We ran PBE0 on Si₂GeSn (Pmm2, No. 25) (-0.8% biaxial strain in the (001) plane) (remark: doubtful: the step to a band edge, which was taken from another method's bands, may not hold here) and found that its calculated band gap Eg is 1.2 eV.

We ran PET-MAD-S 1.6+D3(BJ) (machine-learned potential) on B₈N₆PAs (Pmm2, No. 25) and found that its volume per atom is 11 Å³ per atom.

When Sn₃SiO₈ (C2/m, No. 12) is calculated with DFT-PBEsol, the calculated direct band gap is 1.272 eV.

When Fe2CoNi (P4/mmm) is calculated with DFT-PBEsol, the cell parameter a is 2.480 Å, the c is 21.03 Å, the volumetric mass density is 8.828 g cm⁻³ and the ⟨dNN⟩ is 2.475 Å.